{"compound": "SrAu2SnSe3S", "space_group": "P1", "method": "PET-MAD-S 1.6 (machine-learned potential)", "bulk modulus [GPa]": 25}
{"compound": "YTiNbIr2", "space_group": "I-4m2", "method": "PET-OMAD-S (machine-learned potential)", "bulk modulus [GPa]": 159}
{"compound": "Ta₁₀AlZn", "space_group": "C2/m", "method": "PET-OMat-S (machine-learned potential)", "bulk modulus [GPa]": 175}
{"compound": "V₂Pt₃", "space_group": "I4/mmm", "method": "PBEsol", "bulk modulus [GPa]": 268}